{"formula": "monoclinic hafnium(IV) oxide", "case": "H-H pair (H_i–H_i), charge -1, spin 1/2, about Ci symmetry, nucleus: O with 4 Hf at 2.10 to 2.26 Å and 1 H at 2.37 Å, 2.37 Å from the atom with the most spin, mean of 2 alike", "xc": "DFT-HSE06", "remark": "this charge is never the stable one", "isotropic ¹⁷O HFCC [MHz]": -12.4, "¹⁷O axial hyperfine parameter b with A∥ = a + 2b [MHz]": -3.51, "¹⁷O quadrupole coupling constant [MHz]": -0.92, "quadrupole asymmetry parameter": 0.33, "spin-up minus spin-down electron count in the atom's Voronoi cell [electrons]": 0.027, "s-orbital spin population in the atom's PAW sphere [electrons]": 0.001}
{"formula": "alpha-quartz silicon(IV) oxide", "sg": "No. 154", "case": "H-vacancy pair (H_i–V_O), charge 0, spin 1/2, about C1 symmetry, nucleus: O with 2 Si at 1.62 to 1.63 Å, 1.63 Å from the atom with the most spin", "xc": "DFT-HSE06", "remark": "this charge is never the stable one", "isotropic ¹⁷O HFCC [MHz]": -53.8, "¹⁷O axial hyperfine parameter b with A∥ = a + 2b [MHz]": -11.4, "¹⁷O quadrupole coupling constant [MHz]": -4.77, "quadrupole asymmetry parameter": 0.46, "spin-up minus spin-down electron count in the atom's Voronoi cell [electrons]": 0.069, "s-orbital spin population in the atom's PAW sphere [electrons]": 0.006}